With DFT (r2SCAN), we obtain for Cu2GeSTe2 (Cm, No. 8) a lattice constant a of 6.963 Å, a lattice constant b of 12.25 Å and a lattice constant c of 4.182 Å.
With DFT (r2SCAN), we obtain for CoPt2Al (P4/mmm, No. 123) (remark: doubtful: the run may have ended in a false, metastable or unconverged electronic or spin state) a lattice constant a of 3.918 Å and a lattice constant c of 3.604 Å.
With DFT (r2SCAN), we obtain for V substituting for Si in Cu2HgSiS2Se2 (C2) (1 in 4) a lattice constant a of 11.94 Å, a lattice constant b of 5.616 Å, a lattice constant c of 5.623 Å, a mean distance from the doped site to its 4 nearest neighbours of 2.300 Å and a change in volume per atom of 0.682 %.
With DFT (r2SCAN), we obtain for Rh_Ni in MoNiAl10 (R-3, No. 148) (substituted fraction x = 1/4) a lattice constant a of 4.891 Å, a lattice constant c of 26.02 Å, a mean distance from the doped site to its 12 nearest neighbours of 2.763 Å and a change in volume per atom of 0.144 %.
Calculations on Ge_Ta in monoclinic Ba2BiTaO6 (substituted fraction x = 1/4) with DFT (r2SCAN) yield a lattice constant a of 10.39 Å, a lattice constant b of 6.014 Å, a lattice constant c of 6.054 Å, a mean distance from the doped site to its 6 nearest neighbours of 1.949 Å and a change in volume per atom of -2.285 %.
Calculations on Mg_Sr in SrRu2O6 (P-31m, No. 162) (with 25% magnesium) with DFT (r2SCAN) (remark: doubtful: the cells may differ in a second way, such as a distortion that only some of them made, so their differences needn't come from the stated change) yield a lattice constant a of 5.125 Å, a lattice constant c of 5.069 Å, a mean distance from the doped site to its 6 nearest neighbours of 2.223 Å and a change in volume per atom of -6.223 %.
With DFT (r2SCAN), we obtain for Rh2Sn3 (P63/mmc, No. 194) a lattice constant a of 4.189 Å, a lattice constant c of 13.43 Å, a density of 9.145 g/cm³, a mean distance to the nearest neighbour of 2.672 Å and a shortest distance between two atoms of 2.642 Å.
With DFT (r2SCAN), we obtain for Re_Si (4-fold site) in Pt2Si3 (P63/mmc, No. 194) (substituted fraction x = 1/18) a lattice constant a of 3.889 Å, a lattice constant c of 12.27 Å, a mean distance from the doped site to its 4 nearest neighbours of 2.533 Å and a change in volume per atom of 1.023 %.